- α-cristobalite SiO2(101) with 4.9 F per nm², ligand transfer F* + GeCl4 → Cl* + GeFCl3, which hands Cl to a top Si atom (originally bonded to 3 O and 1 F), 1.63 nm² cell: ωB97M-V//r2SCAN+rVV10 (remark: not checked against measurements) reactant adsorption energy before reaction (negative means binding) -0.40 eV, overall reaction energy, separated reactants to separated products 0.60 eV, energy change from the separated reactants to the products as adsorbed, desorption not included 0.31 eV, energy change on desorption of the gaseous product 0.29 eV
- adsorbate-free β-Si3N4(0001), reaction SiMe3(NMe2) → SiMe3* + NMe2* (dissociative adsorption), A = 1.50 nm² per surface cell: r2SCAN+rVV10 (remark: not checked against measurements) reactant adsorption energy (negative if bound) -2.44 eV, E(product) − E(separated reactants) -3.38 eV
- clean GaAs(001)-β2(2×4), reaction Ga(C2H5)3(g) → Ga(C2H5)2* + C2H5* (dissociative adsorption) at the two atoms of one dimer (bare As and bare As), the dimer is a top one, 2.55 nm² cell: RPBE//r2SCAN+rVV10 (remark: not checked against measurements) reactant adsorption energy (negative if bound) 0.41 eV, E(product) − E(separated reactants) -0.06 eV
- biaxially strained (−1.5%) clean Ge(001)-(2×1), reaction SiHCl3(g) → SiHCl2* + Cl* (dissociative adsorption; the two halves go to the two atoms of one dimer) at whichever two nearby dimer atoms give the lowest path (bare Ge and bare Ge), A = 2.48 nm² per surface cell: HSE06-D3(BJ)//r2SCAN+rVV10 (remark: not checked against measurements) reactant adsorption energy (negative if bound) -0.54 eV, E(product) − E(separated reactants) -1.84 eV
- Si(111), with one H on each top Si atom, etch step (*Si)SiH(OH)2 + HCl(g) → *SiH + SiHCl(OH)2(g) (HCl breaking the last Si-Si back bond), 1.15 nm² cell: RPBE//r2SCAN+rVV10 (remark: not checked against measurements) E_ads of the reactant (negative if bound) -0.05 eV, overall reaction energy (isolated reactants to isolated products) -1.08 eV, energy of reaction from infinitely separated reactants to surface-bound products prior to desorption -1.00 eV, E_des of the gaseous product -0.08 eV
- otherwise H-terminated Si(001)-(2×1), reaction SiHCl3(g) → SiHCl2* + Cl* (dissociative adsorption) at neighbouring atoms of two dimers in one row (bare Ge and bare Ge), A = 2.36 nm² per surface cell: r2SCAN+rVV10 (remark: not checked against measurements) reactant adsorption energy (negative if bound) -0.40 eV, E(product) − E(separated reactants) -1.92 eV
- Ru(0001)-(2×2)-O surface (0.25 ML, hcp sites), reaction Ru(dmbd)(CO)3 → C9H9O3Ru* + H* (dissociative adsorption; dmbd = 2,3-dimethylbutadiene), A = 1.01 nm² per surface cell: RPBE//r2SCAN+rVV10 (remark: not checked against measurements) reactant adsorption energy (negative if bound) -0.27 eV, E(product) − E(separated reactants) 1.54 eV
- H/AlN(000-1), reaction SiH4(g) + H* → SiH3* + H2(g) (exchange with a surface group; the molecule's H atom bonds to the surface group's H atom, and the rest of the molecule stays on the surface) at a surface N atom, H on 3 of every 4 surface atoms, 1.00 nm² slab cell: rev-vdW-DF2//r2SCAN+rVV10 (remark: not checked against measurements) reactant adsorption energy (negative if bound) -0.33 eV, reaction energy ΔE, separated reactants → separated products -0.28 eV, E_rxn with the gaseous product still adsorbed, relative to the separated reactants -0.38 eV, ΔE_des of the gaseous product 0.10 eV